Relaxed structures from a DFT study of the reaction Cl* + H* → HCl (ligand's removal by adsorbed hydrogen; following HCl → Cl* + H*) on bare Co(0001)

They can include metastable forms and reference structures, such as a clean host or a free molecule. Learned potentials proposed many of the starting structures, and made any amorphous part.

A slab (ClCo64H, net moment 115.2 μB), relaxed in r2SCAN+rVV10 with the first 32 atoms held:
66
Lattice="9.8533 0 0 -4.9267 8.5332 0 0 0 20" pbc="T T F"
Co 0 1.422 6
Co 2.463 1.422 6
Co 4.927 1.422 6
Co 7.39 1.422 6
Co -1.232 3.555 6
Co 1.232 3.555 6
Co 3.695 3.555 6
Co 6.158 3.555 6
Co -2.463 5.689 6
Co 0 5.689 6
Co 2.463 5.689 6
Co 4.927 5.689 6
Co -3.695 7.822 6
Co -1.232 7.822 6
Co 1.232 7.822 6
Co 3.695 7.822 6
Co 1.232 0.711 8.001
Co 3.695 0.711 8.001
Co 6.158 0.711 8.001
Co 8.622 0.711 8.001
Co 0 2.844 8.001
Co 2.463 2.844 8.001
Co 4.927 2.844 8.001
Co 7.39 2.844 8.001
Co -1.232 4.978 8.001
Co 1.232 4.978 8.001
Co 3.695 4.978 8.001
Co 6.158 4.978 8.001
Co -2.463 7.111 8.001
Co 0 7.111 8.001
Co 2.463 7.111 8.001
Co 4.927 7.111 8.001
Co 1.227 3.557 10.05
Co 2.459 5.693 10.049
Co -0.001 1.421 10.058
Co 2.454 1.42 10.057
Co 4.922 1.421 10.051
Co 7.393 1.421 10.051
Co -1.235 3.57 10.061
Co 3.693 3.556 10.057
Co 6.157 3.561 10.051
Co -2.463 5.697 10.108
Co -0.007 5.693 10.1
Co 4.924 5.699 10.057
Co -3.686 7.817 10.065
Co -1.238 7.818 10.107
Co 1.218 7.818 10.061
Co 3.696 7.825 10.058
Co 1.229 0.716 12.012
Co 6.16 0.706 11.972
Co 8.608 0.719 11.981
Co 3.704 0.756 11.976
Co -0.001 2.84 11.966
Co 2.46 2.838 11.972
Co 4.925 2.846 11.979
Co 7.395 2.846 11.972
Co 6.124 4.948 11.976
Co 1.268 4.957 11.974
Co 3.698 4.984 11.971
Co 2.467 7.114 11.966
Co 4.921 7.112 12.012
Co -1.238 4.962 12.063
Co -2.471 7.116 12.123
Co 0.011 7.125 12.063
H -3.762 7.861 13.066
Cl -1.121 6.336 13.92

A slab (ClCo64H, net moment 115.1 μB), relaxed in r2SCAN+rVV10 with the first 32 atoms held:
66
Lattice="9.8533 0 0 -4.9267 8.5332 0 0 0 20" pbc="T T F"
Co 0 1.422 6
Co 2.463 1.422 6
Co 4.927 1.422 6
Co 7.39 1.422 6
Co -1.232 3.555 6
Co 1.232 3.555 6
Co 3.695 3.555 6
Co 6.158 3.555 6
Co -2.463 5.689 6
Co 0 5.689 6
Co 2.463 5.689 6
Co 4.927 5.689 6
Co -3.695 7.822 6
Co -1.232 7.822 6
Co 1.232 7.822 6
Co 3.695 7.822 6
Co 1.232 0.711 8.001
Co 3.695 0.711 8.001
Co 6.158 0.711 8.001
Co 8.622 0.711 8.001
Co 0 2.844 8.001
Co 2.463 2.844 8.001
Co 4.927 2.844 8.001
Co 7.39 2.844 8.001
Co -1.232 4.978 8.001
Co 1.232 4.978 8.001
Co 3.695 4.978 8.001
Co 6.158 4.978 8.001
Co -2.463 7.111 8.001
Co 0 7.111 8.001
Co 2.463 7.111 8.001
Co 4.927 7.111 8.001
Co 1.225 3.554 10.047
Co -0.001 1.423 10.06
Co 2.463 1.412 10.08
Co 4.911 1.417 10.069
Co 7.386 1.423 10.057
Co -1.237 3.561 10.056
Co 3.691 3.557 10.053
Co 6.157 3.563 10.05
Co -2.466 5.709 10.083
Co -0.006 5.699 10.062
Co 2.46 5.689 10.053
Co 4.918 5.694 10.059
Co -3.686 7.82 10.073
Co -1.241 7.823 10.126
Co 1.219 7.822 10.061
Co 3.693 7.826 10.051
Co 1.199 0.733 12.011
Co 6.178 0.724 11.969
Co 8.607 0.714 11.98
Co 0.004 2.848 11.976
Co 2.458 2.842 11.969
Co 4.923 2.855 11.972
Co 7.383 2.854 11.982
Co -1.236 4.96 11.973
Co 1.235 4.971 11.966
Co 3.694 4.979 11.974
Co 6.153 4.969 11.977
Co 0.045 7.083 12.04
Co 2.471 7.107 11.961
Co 4.906 7.104 12.002
Co 3.709 0.763 12.068
Co -2.502 7.093 12.137
H -3.837 7.846 13.046
Cl -1.057 7.85 13.899

A slab (ClCo64H, net moment 114.9 μB), relaxed in r2SCAN+rVV10 with the first 32 atoms held:
66
Lattice="9.8533 0 0 -4.9267 8.5332 0 0 0 20" pbc="T T F"
Co 0 1.422 6
Co 2.463 1.422 6
Co 4.927 1.422 6
Co 7.39 1.422 6
Co -1.232 3.555 6
Co 1.232 3.555 6
Co 3.695 3.555 6
Co 6.158 3.555 6
Co -2.463 5.689 6
Co 0 5.689 6
Co 2.463 5.689 6
Co 4.927 5.689 6
Co -3.695 7.822 6
Co -1.232 7.822 6
Co 1.232 7.822 6
Co 3.695 7.822 6
Co 1.232 0.711 8.001
Co 3.695 0.711 8.001
Co 6.158 0.711 8.001
Co 8.622 0.711 8.001
Co 0 2.844 8.001
Co 2.463 2.844 8.001
Co 4.927 2.844 8.001
Co 7.39 2.844 8.001
Co -1.232 4.978 8.001
Co 1.232 4.978 8.001
Co 3.695 4.978 8.001
Co 6.158 4.978 8.001
Co -2.463 7.111 8.001
Co 0 7.111 8.001
Co 2.463 7.111 8.001
Co 4.927 7.111 8.001
Co 7.388 1.43 10.049
Co 3.693 3.559 10.05
Co -0.008 5.693 10.048
Co 4.924 5.691 10.05
Co 1.226 7.829 10.049
Co 0.008 1.42 10.061
Co 2.459 1.422 10.093
Co 4.913 1.42 10.057
Co -1.239 3.561 10.05
Co 1.226 3.558 10.053
Co 6.157 3.561 10.056
Co -2.469 5.708 10.071
Co 2.459 5.694 10.058
Co -3.692 7.827 10.114
Co -1.248 7.823 10.111
Co 3.697 7.825 10.058
Co 3.715 0.72 12.048
Co 6.158 0.719 11.97
Co 8.626 0.714 11.968
Co 4.932 2.848 11.966
Co 7.387 2.849 11.977
Co -0.012 2.85 11.969
Co 2.461 2.889 11.973
Co -1.235 4.984 11.975
Co 1.222 4.984 11.975
Co 3.683 4.974 11.977
Co 6.157 4.966 11.999
Co 0.025 7.094 11.973
Co 2.457 7.117 11.974
Co 4.876 7.092 12
Co 1.213 0.739 12.067
Co -2.469 7.115 12.148
H 6.086 6.311 13
Cl 2.516 0.186 13.926

A slab (ClCo64H, net moment 114.9 μB), relaxed in r2SCAN+rVV10 with the first 32 atoms held:
66
Lattice="9.8533 0 0 -4.9267 8.5332 0 0 0 20" pbc="T T F"
Co 0 1.422 6
Co 2.463 1.422 6
Co 4.927 1.422 6
Co 7.39 1.422 6
Co -1.232 3.556 6
Co 1.232 3.556 6
Co 3.695 3.556 6
Co 6.158 3.556 6
Co -2.463 5.689 6
Co 0 5.689 6
Co 2.463 5.689 6
Co 4.927 5.689 6
Co -3.695 7.822 6
Co -1.232 7.822 6
Co 1.232 7.822 6
Co 3.695 7.822 6
Co 1.232 0.711 8.001
Co 3.695 0.711 8.001
Co 6.158 0.711 8.001
Co 8.622 0.711 8.001
Co 0 2.844 8.001
Co 2.463 2.844 8.001
Co 4.927 2.844 8.001
Co 7.39 2.844 8.001
Co -1.232 4.978 8.001
Co 1.232 4.978 8.001
Co 3.695 4.978 8.001
Co 6.158 4.978 8.001
Co -2.463 7.111 8.001
Co 0 7.111 8.001
Co 2.463 7.111 8.001
Co 4.927 7.111 8.001
Co 1.224 3.555 10.05
Co -0.003 1.423 10.055
Co 2.467 1.416 10.065
Co 4.915 1.419 10.067
Co 7.384 1.424 10.056
Co -1.237 3.56 10.055
Co 3.691 3.56 10.054
Co 6.157 3.563 10.057
Co -2.465 5.703 10.078
Co -0.008 5.701 10.065
Co 2.462 5.69 10.054
Co 4.92 5.69 10.062
Co -3.688 7.82 10.076
Co -1.239 7.822 10.121
Co 1.218 7.821 10.066
Co 3.695 7.825 10.056
Co 1.21 0.736 11.971
Co 6.178 0.726 11.973
Co 8.619 0.703 11.977
Co 0 2.848 11.979
Co 2.46 2.849 11.969
Co 4.927 2.854 11.967
Co 7.378 2.852 11.978
Co -1.224 4.951 11.973
Co 1.232 4.977 11.968
Co 3.68 4.971 11.983
Co 6.15 4.971 12.008
Co 2.469 7.111 11.965
Co 4.913 7.112 12.004
Co 3.691 0.755 12.057
Co -2.502 7.093 12.109
Co 0.035 7.09 12.055
H 6.078 6.356 13.036
Cl -1.14 7.874 13.895

A slab (ClCo64H, net moment 114.9 μB), relaxed in r2SCAN+rVV10 with the first 32 atoms held:
66
Lattice="9.8533 0 0 -4.9267 8.5332 0 0 0 22.5" pbc="T T F"
Co 0 1.422 6
Co 2.463 1.422 6
Co 4.927 1.422 6
Co 7.39 1.422 6
Co -1.232 3.556 6
Co 1.232 3.556 6
Co 3.695 3.556 6
Co 6.158 3.556 6
Co -2.463 5.689 6
Co 0 5.689 6
Co 2.463 5.689 6
Co 4.927 5.689 6
Co -3.695 7.822 6
Co -1.232 7.822 6
Co 1.232 7.822 6
Co 3.695 7.822 6
Co 1.232 0.711 8.001
Co 3.695 0.711 8.001
Co 6.158 0.711 8.001
Co 8.622 0.711 8.001
Co 0 2.844 8.001
Co 2.463 2.844 8.001
Co 4.927 2.844 8.001
Co 7.39 2.844 8.001
Co -1.232 4.978 8.001
Co 1.232 4.978 8.001
Co 3.695 4.978 8.001
Co 6.158 4.978 8.001
Co -2.463 7.111 8.001
Co 0 7.111 8.001
Co 2.463 7.111 8.001
Co 4.927 7.111 8.001
Co 1.223 3.556 10.05
Co -0.004 1.423 10.054
Co 2.466 1.417 10.065
Co 4.914 1.419 10.067
Co 7.383 1.424 10.056
Co -1.238 3.561 10.055
Co 3.691 3.561 10.054
Co 6.156 3.563 10.057
Co -2.466 5.703 10.078
Co -0.009 5.702 10.065
Co 2.461 5.69 10.054
Co 4.919 5.69 10.062
Co -3.689 7.821 10.076
Co -1.24 7.822 10.122
Co 1.217 7.821 10.066
Co 3.694 7.826 10.056
Co 1.209 0.737 11.971
Co 6.177 0.727 11.972
Co 8.619 0.703 11.976
Co -0.001 2.848 11.979
Co 2.459 2.849 11.968
Co 4.926 2.854 11.967
Co 7.377 2.853 11.978
Co -1.225 4.951 11.973
Co 1.231 4.978 11.968
Co 3.679 4.972 11.983
Co 6.149 4.971 12.007
Co 2.468 7.111 11.965
Co 4.913 7.113 12.004
Co 3.69 0.755 12.057
Co -2.503 7.094 12.109
Co 0.034 7.09 12.055
H 6.077 6.356 13.036
Cl -1.141 7.874 13.895
